Computed values

| formula | symmetry | case | functional | result |
|---|---|---|---|---|
| AlAsSe3 | Cmc21 | - | r2SCAN+rVV10 | net magnetization 0.00 μB/atom |
| B2 RhY | #221 | - | anisotropic Eliashberg theory in PBEsol | anisotropic Eliashberg T_c 0.0 K |
| Cu4Zn3Ga | Im-3m | compare: elements | RPBE | volume calculated with the RPBE functional 13.63 Å^3/atom; E_form (GGA-RPBE) -0.080 eV/atom |
| SnInBr3 | #148 | - | optB86b-vdW | volume 34.4 Å^3/atom |
| A15 Nb3Sn | Pm-3n | - | PBEsol | electron-phonon-coupling-weighted log-average phonon energy 13.9 meV; λ_L (clean limit) 91 nm; ξ_0 (clean limit) 5 nm; superconducting gap anisotropy on the Fermi surface 41 %; electron–phonon coupling constant times mean square phonon energy 456 meV² |
| Ag3RbS2 | #164 | - | r2SCAN+rVV10 | E_f -0.46 eV/atom |
| K3SbTe3 | #198 | - | r2SCAN | electronic dielectric constant 4.83 |
| Cu3Cd2Zn | R-3m | - | r2SCAN | E_f -0.05 eV/atom |
| GaCu2Ca2 | #71 | - | r2SCAN | intrinsic resistivity at 300 K 19.4 μΩ-cm |
| Cs2MgSe2O6 | #166 | - | HSE06 | theoretical smallest direct gap 6.03 eV |
| NaIn2Te4 | I422 | - | r2SCAN+rVV10 | volume 33.8 Å^3/atom |
| Zn4CaO5 | #82 | - | HSE06 | theoretical energy gap 3.04 eV |